First-principles data

Crystal  Symmetry  Method  Average volume per atom [Å³ per atom]
CuZnO₂  P3m1, no. 156  DFT (PBEsol)  11.5